Computed values

At the HSE06 level, the V$_{\mathrm{O}}$-H$_{\mathrm{i}}$ complex in monoclinic HfO$_{2}$ in P2$_{1}$/c (remark: the atom fills the vacancy) shows a metastable (2+/+) CTL above the VBM of 0.98 eV, a metastable (2+/+) CTL below the CBM of 4.71 eV, a metastable (+/0) CTL above the VBM of 5.28 eV, a metastable (+/0) CTL below the CBM of 0.41 eV, a metastable (0/-) CTL above the VBM of 4.97 eV and a metastable (0/-) CTL below the CBM of 0.72 eV.